β-Si₃N₄ [#176] by diffusion Monte Carlo on cohesion (with LDA's fixed nodes, against r²SCAN) => DMC correction to the cohesive energy 0.06 eV/atom
rocksalt SrTe by diffusion Monte Carlo on cohesion (with LDA's fixed nodes, against r²SCAN) => DMC correction to the cohesive energy 0.00 eV/atom